Simulation summary

r2SCAN+rVV10 gives Rb₂Nb₂P₂S₁₁ (space group P2₁/m) a magnetic moment per atom of 0.0 μB/atom.
r²SCAN gives ScPt₂Be intermetallic (space group Amm2) a magnetic moment per atom of 0.0 μB/atom.